r2SCAN+rVV10 run on amorphous LaAlO3, reaction La-O + HBr → La-Br + H-O of one molecule with one La-O bond, at one 2.79 Å bond picked for a low transition state, with the attacked La bonded to 6 O, and the leaving O to 4 La at angles of 87°, 127° and 130° to the bond, in the product (remark: a learned potential made the glass; other bonds change too; the molecule falls apart with no barrier; the attacked bond doesn't fully break) finished: net atomic charge on the attacked La (Bader) = 2.10 e, q_Bader(leaving O) = -1.39 e, AIM charge on the bromine atom from the reactant molecule = -0.70 e, Bader charge on the transferred H atom = 0.59 e